Computed values

At the PET-OMAD-S (machine-learned potential) level, cubic ordered BeTe0.75S0.25 (space group #215) shows a lattice thermal conductivity at 300 K, averaged over x, y and z of 37.95 W/(m·K) and an average lattice thermal conductivity of the isotopically pure crystal at 300 K of 45.48 W/(m·K). According to PET-MAD-S 1.6+D3(BJ) (machine-learned potential), CdZnS2 (space group P-4m2) (at 1 GPa) has a lattice thermal conductivity at 300 K, averaged over x, y and z of 12.65 W/(m·K), a κph(300 K) perpendicular to the c axis of 13.67 W/(m·K), a phonon thermal conductivity along the c-axis at 300 K of 10.60 W/(m·K) and an average lattice thermal conductivity of the isotopically pure crystal at 300 K of 13.52 W/(m·K). According to PET-MAD-S 1.6 (machine-learned potential), tetragonal GaBAs2 (space group #115) (biaxially strained by +1% in the (001) plane) has a lattice thermal conductivity at 300 K, averaged over x, y and z of 60.05 W/(m·K), a κph(300 K) perpendicular to the c axis of 65.72 W/(m·K), a phonon thermal conductivity along the c-axis at 300 K of 48.71 W/(m·K) and an average lattice thermal conductivity of the isotopically pure crystal at 300 K of 63.44 W/(m·K). At the PET-OMAD-S (machine-learned potential) level, hexagonal diamond Si shows a lattice thermal conductivity at 300 K, averaged over x, y and z of 92.81 W/(m·K), a κph(300 K) perpendicular to the c axis of 96.25 W/(m·K), a phonon thermal conductivity along the c-axis at 300 K of 85.93 W/(m·K) and an average lattice thermal conductivity of the isotopically pure crystal at 300 K of 97.18 W/(m·K). Experimentally, Si (Fd-3m) has a thermal conductivity of 150 W/(m K) (bulk). According to PET-OMat-S (machine-learned potential), trigonal ordered AlP0.5Sb0.5 (space group #156) (biaxially strained by -1.5% in the (0001) plane) has a lattice thermal conductivity at 300 K, averaged over x, y and z of 24.64 W/(m·K), a κph(300 K) perpendicular to the c axis of 27.91 W/(m·K), a phonon thermal conductivity along the c-axis at 300 K of 18.12 W/(m·K) and an average lattice thermal conductivity of the isotopically pure crystal at 300 K of 24.99 W/(m·K). According to PBEsol, zinc-blende CdS (space group #216) has a lattice thermal conductivity at 300 K, averaged over x, y and z of 15.93 W/(m·K) and an average lattice thermal conductivity of the isotopically pure crystal at 300 K of 16.83 W/(m·K). As measured, CdS (P63mc) has a thermal conductivity of 20 W/(m K) (300 K, approximate). According to PET-OMAD-S (machine-learned potential), trigonal B8PN7 (space group #156) has a lattice thermal conductivity at 300 K, averaged over x, y and z of 180.2 W/(m·K), a κph(300 K) perpendicular to the c axis of 170.9 W/(m·K), a phonon thermal conductivity along the c-axis at 300 K of 198.7 W/(m·K) and an average lattice thermal conductivity of the isotopically pure crystal at 300 K of 210.2 W/(m·K). At the PET-OMAD-S (machine-learned potential) level, tetragonal rutile SnO2 (biaxially strained by -3% in the (001) plane) shows a lattice thermal conductivity at 300 K, averaged over x, y and z of 30.23 W/(m·K), a κph(300 K) perpendicular to the c axis of 27.39 W/(m·K), a phonon thermal conductivity along the c-axis at 300 K of 35.90 W/(m·K) and an average lattice thermal conductivity of the isotopically pure crystal at 300 K of 31.49 W/(m·K). Experiment gives unstrained SnO2 (P42/mnm) a thermal conductivity of 0.302 W/(cm K) (ceramic, 310.5 K, 98 wt% SnO2, bulk density 6.56 g/cm3). Experiment gives unstrained SnO2 (rutile, P42/mnm) a thermal conductivity of 55 W/(m K) (in the basal plane). Experiment gives unstrained SnO2 (tetragonal, P42/mnm) a thermal conductivity of 51.4 W/(m K) (single crystal, along c, 298 K, laser flash).